Computed values

* BNT (NaBiTi2O6) [#12]: DFT-LDA (remark: doubtful: it includes the strain energy of another functional's geometry) energy relative to the P4/mmm phase 44.31 meV per atom
* silver bismuth diselenide (AgBiSe2) [#141]: DFT (PBEsol) energy relative to the P4/mmm phase -48.85 meV per atom